DFT results

We ran rVV10 on monoclinic InGa2Te2Se [Cm] (-1.5% (001) biaxial strain) and found that its strain energy Es is 2.703 meV/atom and its average in-plane stress (tensile positive) is -0.930 GPa.